Simulation summary

## HfO2 [Pca21], F on O's site next to Sc on Hf's site, charge -1, spin 1/2, on the O site with 3 Hf at a mean 2.10 Å, about C1 symmetry, nucleus: Sc with 6 O at 2.11 to 2.36 Å and 1 F at 2.14 Å, part of the defect, 3.89 Å from the atom with the most spin
DD-PBE0 on HSE06 geometries results
remark: not checked against measurements; this charge is never the stable one; the electron may be partly the host's own
nuclear quadrupole coupling constant of ⁴⁵Sc: 13.6 MHz